compound; symmetry; theory; heat of formation [eV atom⁻¹]
FePdAs; P4/nmm; rVV10; -0.1
KZnSbBr₂Cl₄; C2; r2SCAN+rVV10; -1.4
Sc4Pd2AgIn; R-3m; PET-OMat-S (machine-learned potential); -0.6
SnPbSSe; Pmmn; MS0; -0.4